First-principles data

Crystal & Space group & Case & Functional & Result \\
\hline
Cu2ZnGeS3Te & Cm & - & DFT-HSE06 & lowest optical phonon at the zone centre (negative if imaginary) 71.68 cm⁻¹ \\
Si$_{3}$GeSn$_{2}$ & I-4m2, no. 119 & - & PET-OMAD-S (machine-learned potential) & lowest optical phonon at the zone centre (negative if imaginary) 60.83 cm⁻¹ \\
Sr2Sb2O2S3 & C2/m & +2.4% biaxial strain in the (001) plane, other dimensions held & DFT-PBEsol & lowest optical phonon at the zone centre (negative if imaginary) -69.10 cm⁻¹ \\
Cs$_{2}$VMnF$_{6}$ & Fm-3m, no. 225 & on the lattice of Rb2VMnF6 & DFT-r2SCAN & lowest optical phonon at the zone centre (negative if imaginary) 88.66 cm⁻¹ \\
wurtzite boron monophosphide & P6$_{3}$mc, no. 186 & +0.75% biaxial strain in the (11-20) plane & DFT-HSE06 & lowest optical phonon at the zone centre (negative if imaginary) 224.2 cm⁻¹ \\
ZrVWSi$_{6}$ & Fmm2, no. 42 & - & PET-MAD-S 1.6 (machine-learned potential) & lowest optical phonon at the zone centre (negative if imaginary) 123.8 cm⁻¹ \\
Y2N & R-3m & - & rVV10 & lowest optical phonon at the zone centre (negative if imaginary) 35.86 cm⁻¹ \\
strontium hafnium oxide (SrHfO$_{3}$) & R-3, no. 148 & - & DFT-PBEsol & lowest optical phonon at the zone centre (negative if imaginary) 114.0 cm⁻¹; mean electronic relative permittivity 3.940; long-wavelength refractive index (mean over directions) 1.985; birefringence (extraordinary less ordinary index) -0.098 \\